We ran rev-vdW-DF2//r²SCAN+rVV10 on the reaction N-H* + VCl4 → N-VCl3* + HCl (first ligand exchange) on β-Si$_3$N$_4$(0001) surface with 6.0 NH$_2$/nm² and 6.0 NH/nm² (1.50 nm² cell) (remark: not checked against measurements) and found that its adsorption energy before reaction (negative if bound) is -0.81 eV.
When the dissociation of adsorbed SiH$_3$Cl into adsorbed SiH$_2$Cl and H on the F-covered, Si-terminated NbSi$_2$(10$\bar{1}$2) surface (16.3 F nm⁻²) (1.53 nm² cell) is calculated with optB88-vdW//rev-vdW-DF2 (remark: the same calculation in rev-vdW-DF2 missed its lab check on clean surfaces' barriers; the surface itself rearranges; an adsorbed state may be short-lived; the layer rearranges into a higher form than its reference, and a lower one may exist; the layer has a lower arrangement that the search missed; the layer rearranges into a lower form than its reference; may include a further rebuilding of the surface; only an estimate, as no saddle converged), the reverse activation barrier from the separately adsorbed products is 0.46 eV.
When Au substituting for Al (Au$_{Al}$) in Al$_7$BN$_8$ in Cm (an ordered alloy, on the 4b site with 4 N neighbours at a mean 1.90 Å) is calculated with r²SCAN with HSE06 band edges (remark: a charge may not be stable), the zero phonon line (hole capture at charge -2) is 2.57 eV, the relaxation energy (hole capture at charge -2) is 0.61 eV, the mean phonon energy (hole capture at charge -2) is 64 meV, the lower bound on the Huang Rhys factor (hole capture at charge -2) is 9.5, the classical barrier to nonradiative capture (hole capture at charge -2) is 1.59 eV and the emission width at 300 K (hole capture at charge -2) is 0.51 eV.
When the aqueous cleavage of the Si-O bond of Si(OH)2-O in the ring Si(OH)2O(SiH2O) (a cluster model of strained SiO2) by HF2⁻ with NH4⁺ (3 further explicit waters, etchant at 1 mol/L, its parts already together, associative path) is calculated with r²SCAN-D4/SMD//B3LYP-D4 (remark: this method missed its lab check), the Gibbs energy of the reactant complex relative to the separated reactants (25 °C) is 4.2 kJ/mol, the Gibbs energy of the first transition state relative to the separated reactants (Si-F forms and H transfer, 25 °C) is 17.2 kJ/mol, the Gibbs energy of the intermediate relative to the separated reactants (adduct, 25 °C) is -30.9 kJ/mol, the Gibbs energy of the second transition state relative to the separated reactants (Si-O breaks and H transfer, 25 °C) is -33.4 kJ/mol and the Gibbs energy of the product complex relative to the separated reactants (25 °C) is -107.7 kJ/mol.